amorphous-phase InGaZnO4, O atom (bonded to 2 In, 1 Ga and 1 Zn; 3.37 Å from the defect) at interstitial H (charge +1; as a hydroxyl; nearest metals In at 2.5 Å, In at 2.7 Å, Ga at 2.7 Å, Ga at 2.9 Å and In at 3.1 Å) | HSE06 on r²SCAN geometries (remark: such values missed their lab check; a learned potential made the glass; the sign means little, as η is near 1) | quadrupole coupling C_Q of ¹⁷O 1.15 MHz